Within HSE06, V_O with added N near the a-Al2O3/a-InGaZnO4 interface (0.6 Å into the amorphous Al2O3 from interface 1) (remark: one site in one model; not checked against measurements) is found to have a detachment energy of nitrogen as a free atom, with the charge state staying at 0 of 6.15 eV.
V_O with added N near the a-SiO2/a-InGaZnO4 interface (1.2 Å into the amorphous InGaZnO4 from interface 2) was studied in HSE06 (remark: one site in one model; not checked against measurements), where its detachment energy of nitrogen as a free atom, with the charge state staying at 0 equals 3.66 eV and its binding energy E_b referenced to an isolated N atom, positive for a bound state, for the Fermi level at the conduction band minimum of amorphous InGaZnO4 equals 4.98 eV.
Within HSE06, V_O with added N near the a-Al2O3/a-InGa3Zn2O8 interface (0.4 Å into the amorphous Al2O3 from interface 2) (remark: one site in one model; includes a wider rearrangement of the stack; a lower structure may be missing; not checked against measurements) is found to have a detachment energy of nitrogen as a free atom, with the charge state staying at +2 of 3.42 eV and a binding energy E_b referenced to an isolated N atom, positive for a bound state, for the Fermi level at the conduction band minimum of amorphous InGa3Zn2O8 of 4.61 eV.
Within HISS, V_O with added N near the a-Al2O3/a-InGaZn4O7 interface (0.4 Å into the amorphous Al2O3 from interface 2) (remark: one site in one model; not checked against measurements) is found to have a detachment energy of nitrogen as a free atom, with the charge state staying at +1 of 4.53 eV and a detachment energy of nitrogen as a free atom, with the charge state staying at 0 of 5.37 eV.
Within r2SCAN, V_O with added N near the a-HfO2/a-In3GaZn2O8 interface (0.5 Å into the amorphous In3GaZn2O8 from interface 1) (remark: one site in one model; includes a wider rearrangement of the stack; not checked against measurements) is found to have a binding energy E_b referenced to an isolated N atom, positive for a bound state, for the Fermi level at the conduction band minimum of amorphous In3GaZn2O8 of 3.91 eV.
V_O with added N near the a-HfO2/a-InGa3Zn2O8 interface (0.1 Å into the amorphous HfO2 from interface 2) was studied in HSE06 (remark: one site in one model; not checked against measurements), where its detachment energy of nitrogen as a free atom, with the charge state staying at 0 equals 3.69 eV.
an O vacancy with added N near the interface of amorphous HfO2 on amorphous InGaZn4O7 (1.0 Å into the amorphous HfO2 from interface 1) was studied in r2SCAN (remark: one site in one model; the defect moves or rebonds away from this site; a lower structure may be missing; not checked against measurements), where its binding energy E_b referenced to an isolated N atom, positive for a bound state, for the Fermi level at the conduction band minimum of amorphous InGaZn4O7 equals 1.99 eV.
Within HISS, a near-interface O vacancy with N incorporated in an amorphous Al2O3/bixbyite In2O3(001) stack (5.2 Å into the amorphous Al2O3 from interface 1) (remark: one site in one model; not checked against measurements) is found to have a detachment energy of nitrogen as a free atom, with the charge state staying at 0 of 6.77 eV.